Task: estimate the optB86b-vdW on r²SCAN geometries result for Ca migration by the vacancy mechanism in W2C [P-31m] (on W's site, paired with a vacancy of W) (remark: not checked against measurements).
Answer: solute-vacancy binding energy (positive if they attract) 0.55 eV